First-principles data

CdHg3Te4 [Pmm2] was studied in LAK, where its calculated gap between the highest occupied and lowest unoccupied levels equals 0.000 eV.
Within GGA-PBE, Cd_In (site 2 of 4) in In7As4Sb3 [P1] (substitution level 1/14) is found to have a calculated gap between the highest occupied and lowest unoccupied levels of 0.000 eV.
Ge_Si (next to 6 Co, 1 Rh and 6 Si) in RhCo3Si4 [R3] (substitution level 1/16) was studied in GGA-PBEsol, where its calculated gap between the highest occupied and lowest unoccupied levels equals 0.000 eV.
Within GGA-PBE, neutral Vac_Ge (site 4 of 6) in Sn5SiGe6 [P3m1] (36-site supercell) is found to have a calculated gap between the highest occupied and lowest unoccupied levels of 0.000 eV.
Within GGA-PBEsol, Se_Sb in Ga4P2AsSb [R3m] (substitution level 1/4) is found to have a calculated gap between the highest occupied and lowest unoccupied levels of 0.000 eV.
Se_As in InAlAsBi [R3m] (substitution level 1/7) was studied in GGA-PBE, where its calculated gap between the highest occupied and lowest unoccupied levels equals 0.000 eV.
SnOS [P213] was studied in PBE+D3(BJ), where its calculated gap between the highest occupied and lowest unoccupied levels equals 0.080 eV.
In_Ge (site 3 of 5) in Ge5Si [P-3m1] (10% In doping) was studied in BLYP, where its calculated gap between the highest occupied and lowest unoccupied levels equals 0.000 eV.
Within vdW-DF2, HfSn3S8 [P2/m] is found to have a calculated gap between the highest occupied and lowest unoccupied levels of 0.036 eV.
Neutral In_As (site 3 of 4) in In2GaSbAs2 [P3m1] (48-site supercell) was studied in HSE06 (remark: doubtful: the moment doesn't fit the electron count, so bands are partly filled on this k-mesh), where its calculated gap between the highest occupied and lowest unoccupied levels equals 0.000 eV, its M_tot per cell equals 1.5 Bohr magnetons and its largest atomic spin magnetic moment equals 0.128 Bohr magnetons.
Within HSE06, Fe_Zn in wurtzite zinc sulfide [P63mc] (5.56% Fe doping) is found to have a calculated gap between the highest occupied and lowest unoccupied levels of 3.202 eV, a M_tot per cell of 4 Bohr magnetons and a largest atomic spin magnetic moment of 3.517 Bohr magnetons.
Within r²SCAN, neutral Vac_S in WMoSSe3 [P3m1] (24-site supercell) is found to have a calculated gap between the highest occupied and lowest unoccupied levels of 0.069 eV.
Hg substituting for In (next to 3 As and 1 P) in In5P2As3 [Cm] (1 in 15) was studied in GGA-PBEsol, where its calculated gap between the highest occupied and lowest unoccupied levels equals 0.000 eV.
RbMo3Te3 [P63/m] was studied in HSE06, where its calculated gap between the highest occupied and lowest unoccupied levels equals 0.000 eV.
Sb_Ge in Ca6SnGeO2 [Fm-3m] (substitution level 1/4) was studied in r²SCAN, where its calculated gap between the highest occupied and lowest unoccupied levels equals 0.000 eV.
Within HSE06@PBE, In_Ga in beta-gallium selenide [P63/mmc] (substitution level 1/16) is found to have a calculated gap between the highest occupied and lowest unoccupied levels of 1.563 eV.
Neutral Vac_Zn (3-fold site) in Zn2PBr [R3m] (28-site supercell) was studied in GGA-PBEsol, where its calculated gap between the highest occupied and lowest unoccupied levels equals 0.000 eV.
Within PBE+D3(BJ), Pb_In in wurtzite indium phosphide [P63mc] (substitution level 1/18) is found to have a calculated gap between the highest occupied and lowest unoccupied levels of 0.000 eV.
InGa3Te2Se2 [P3m1] was studied in PBE+D4, where its calculated gap between the highest occupied and lowest unoccupied levels equals 0.042 eV.
Within LDA, neutral Te_Bi in a sheet of SnBiSbTe4 (28-site supercell) (remark: doubtful: the moment doesn't fit the electron count, so bands are partly filled on this k-mesh) is found to have a calculated gap between the highest occupied and lowest unoccupied levels of 0.000 eV.
A neutral Li interstitial in NaAgSe [P4/nmm] (24-atom cell) was studied in GGA-PBEsol, where its calculated gap between the highest occupied and lowest unoccupied levels equals 0.000 eV.
Within LDA, B_Si (site 5 of 5) in Sn2GeSi5 [R3m] (substitution level 1/20) is found to have a calculated gap between the highest occupied and lowest unoccupied levels of 0.000 eV.
SnSiGe2 [Pmm2] was studied in HSEsol, where its calculated gap between the highest occupied and lowest unoccupied levels equals 0.000 eV.
Neutral Vac_Si in PtSiS [P213] (24-site supercell) was studied in r2SCANh, where its calculated gap between the highest occupied and lowest unoccupied levels equals 0.902 eV.